Simulation summary

| crystal | space group | case | theory | density of states within about 0.2 eV of the Fermi energy [states/eV per atom] | strain energy [meV atom⁻¹] | average in-plane normal stress (+ tensile, − compressive) [GPa] |
|---|---|---|---|---|---|---|
| ZnPd$_2$Cu | Fm-3m | +1.6% biaxial strain in (110), no Poisson relaxation | HSE06 | 0.125 | 7.115 | 4.942 |